Computed values

* IrF<sub>3</sub>(ads) → IrF<sub>2</sub>(ads) + F(ads) on IrAl(110) with mixed Al/Ir termination: rev-vdW-DF2 (remark: this method missed its lab check; further bonds break past the saddle) intrinsic activation energy of the surface step, from the adsorbed reactant 0.59 eV
* AlBrCl3(ads) → AlCl3(ads) + Br(ads) on Al3Sc(111) with mixed Al/Sc termination: RPBE//rev-vdW-DF2 intrinsic activation energy of the surface step, from the adsorbed reactant 0.31 eV
* *Ru(CH<sub>2</sub>CHCHCH<sub>2</sub>) → *Ru(CH<sub>2</sub>CHCHCH) + *H over Ru(10-11): rev-vdW-DF2 (remark: this method missed its lab check) intrinsic activation energy of the surface step, from the adsorbed reactant 0.30 eV
* COH* dissociation into CO* and H* on the Si-terminated C49-TiSi<sub>2</sub>(021) surface (a < c < b): rev-vdW-DF2 (remark: this method missed its lab check) intrinsic activation energy of the surface step, from the adsorbed reactant 0.63 eV
* the reaction SiN* → N* + Si* on Si-terminated PtSi(011) (axes b < a < c): r2SCAN+rVV10//rev-vdW-DF2 (remark: the same calculation in rev-vdW-DF2 missed its lab check; the surface itself rearranges) intrinsic activation energy of the surface step, from the adsorbed reactant 1.51 eV
* the reaction AlI2* → AlI* + I* on Al-terminated Al3Ti(110): rev-vdW-DF2 (remark: this method missed its lab check; the top lies below the separated reactants or products) intrinsic activation energy of the surface step, from the adsorbed reactant 0.25 eV
* the reaction CHCHO* → HCO* + CH* on Mo(111): RPBE//rev-vdW-DF2 intrinsic activation energy of the surface step, from the adsorbed reactant 1.00 eV
* scission of CH<sub>2</sub>C(CH<sub>2</sub>)NH<sub>2</sub>* into CH<sub>2</sub>C(CH<sub>2</sub>)NH* and H* on the (100) face of the δ phase of Ni<sub>2</sub>Si terminated by Ni (axes b < a < c): rev-vdW-DF2 (remark: this method missed its lab check) intrinsic activation energy of the surface step, from the adsorbed reactant 1.32 eV